According to r²SCAN+rVV10, a P atom (bonded to 3 C) of gaseous trimethylphosphine (PMe3) (isolated molecule) has a length of the P–C bond of 1.84 angstrom.